compound & symmetry & case & theory & remark & result \\
\hline
CH$_3$C(CH$_2$)NC(CH$_3$)NCH(CH$_2$)CH$_2$ surface species on a NiAl(100) slab with aluminum termination & - & - & rev-vdW-DF2 & - & shortest C-Al distance (adsorbate C, surface Al) 2.04 Å; shortest N-Al distance (adsorbate N, surface Al) 1.90 Å; largest C-C bond length inside the adsorbate 1.55 Å; length of the longest C-N bond within the adsorbed species 1.52 Å \\
tantalum mononitride & P$\bar{6}$2m & vacancy-mediated migration of Au, substitutional on the Ta site, paired with a Ta vacancy, chemical potentials limited by the elemental phases or spontaneous vacancy formation, competing compounds neglected & PBEsol on r2SCAN geometries & the same calculation in r2SCAN missed its lab check; may not be converged with the cell's size; diffusion in real samples may be far faster & activation energy for diffusion including vacancy formation in the tantalum-rich limit 6.78 eV; activation energy for diffusion including vacancy formation in the nitrogen-rich limit 4.09 eV \\
boundary diffusion of the substitutional-Zr/Al-site-vacancy pair along the Σ3 (112) symmetric tilt boundary with [1$\bar{1}$0] tilt axis in CsCl-type IrAl & - & - & RPBE & not checked against measurements & defect formation energy at the boundary minus that of the same defect in bulk IrAl -0.67 eV \\
HfF$_3$* → HfF$_2$* + F* on Hf/N-terminated HfN(100) & - & - & r2SCAN+rVV10//rev-vdW-DF2 & the same calculation in rev-vdW-DF2 missed its lab check & E$_a$ from the adsorbed reactant 1.08 eV \\